formula, system, functional, remark, "core-level Si 2p3/2 binding energy (from the vacuum level of the adsorbate-free surface, calibrated to one measured line) [eV]", core-level Si 2p3/2 binding-energy shift (relative to the substrate's own line) [eV]
adsorbate-free Si(100) with buckled Si-Si dimers in a p(2×2) arrangement, "surface Si atom (bonded to 3 Si, and to C of the adsorbate; 0.2 Å below the adsorbate-free surface's top heavy atom) beside reacted AlEt3 (split into C4H10Al (on Si) and C2H5 (on Si)), coverage 0.85 per nm²", HSE06 ΔSCF on r²SCAN+rVV10 geometries, "its lab check passed, but had no case like this; other products may be lower", 104.46, 0.17
α-cristobalite SiO2(101) surface with 4.9 single silanol groups per nm², "Si atom (in Cl3Si; bonded to 3 Cl, and to O of the surface) of the adsorbed product of the step O-SiMe3* + SiCl4 → O-SiCl3* + SiMe3Cl (earlier: SiMe3(NMe2) binds at O-H and loses NMe2 as HNMe2), coverage 0.61 per nm²", HSE06 ΔSCF on r²SCAN+rVV10 geometries, "its lab check passed, but had no case like this; the product may have lower forms", 109.66, 0.97